Simulation summary

Mg2Cr2VO2(PO4)3 (space group P1), temperature: 600 by Boltzmann equation in the hybrid HSE06 (remark: without scattering by spins) => mean lattice thermal conductivity in HSE06 at 600 K 2.6 W/(m K), lattice thermal conductivity in its worst direction at 600 K by the Boltzmann equation in HSE06 2.21 W/(m K), ratio of the best direction's lattice thermal conductivity to the worst's at 600 K by the Boltzmann equation in HSE06 1.29